DFT results

According to HSE06, Ba3CeCrS6 [R-3c, #167] has a calculated bandgap of 2.37 eV.

At the HSE06 level, Gd3Au3Sb4 [I-43d, #220] shows a calculated minimum direct energy gap of 1.10 eV and a calculated Eg (with SOC) of 0.83 eV.

According to r2SCAN, SrMgPd [P4/nmm, #129] has a volume-normalized absorption cross section of a small nanosphere in water (400–700 nm) of 33 μm²/μm³ and a volume-normalized absorption cross section of a small nanosphere in water (700–1350 nm) of 4.0 μm²/μm³.

According to r2SCAN shifted to the HSE06 gap, CsNaPuF6 [P-31c, #163] has a direct-transition absorption onset at α = 1 × 10⁴ cm⁻¹ of 6.81 eV, a calculated absorption edge offset above Eg of 2.82 eV, a direct-transition absorption onset at α = 10 × 10⁴ cm⁻¹ of 8.04 eV, an absorption coefficient at 589 nm from direct transitions of 0.00 per μm and an ideal solar cell efficiency for a 0.5 μm thick absorber with direct absorption only of 0.0 %.

According to r2SCAN+U, AgCr(SO4)2 [C2/m, #12] has a shear modulus μ of 27.9 GPa, a Young's modulus of 71.3 GPa, a Poisson ratio of 0.28, a ρ_calc of 3.91 g/cm3, a bulk modulus of 37.1 GPa and an elastic anisotropy index Aᵁ of 3.1.

According to r2SCAN+U, LiMnP2O7 [C2, #5] has an avg. spin mag. moment per Mn (own + induced) of 4 μ_B.

At the r2SCAN level, Sc8NSe3S3 [R-3m] shows a plasma frequency of 2.24 eV, a Fermi-surface rms average of vF of 2.98 ×10⁵ m/s, a resistivity–mean free path product (ρλ) of 31.9 ×10⁻¹⁶ Ω m², a smallest principal plasma frequency of 1.49 eV, a largest principal plasma frequency of 2.53 eV and a ρλ along the most favorable axis of 25.1 ×10⁻¹⁶ Ω m².

At the r2SCAN level, KNa2CuF6 [P2_1/c, #14] shows a b-axis hole mass mh,b of 5.6 m0, a m*h,a of 7.5 m0 and a hole effective mass perpendicular to the ab plane of 36 m0.

At the r2SCAN level, Cs2SrMgF6 [P4/mmm, #123] shows an average QTAIM charge of Cs of 0.91 e, an average QTAIM charge of Sr of 1.69 e, an average QTAIM charge of Mg of 1.80 e and an average QTAIM charge of F of -0.88 e.

According to r2SCAN, VMoZn4 [F-43m, #216] has an optical reflectivity R at 450 nm of 57 %, an optical reflectivity R at 550 nm of 60 %, an optical reflectivity R at 633 nm of 54 % and an optical reflectivity R at 650 nm of 53 %.

According to r2SCAN, VPd5Au2 [I4/mmm] has a bulk elastic modulus of 176 GPa.

At the r2SCAN level, Ti5TaNb6 [Cmmm, #65] shows an atomic volume of 17.8 Å3/atom.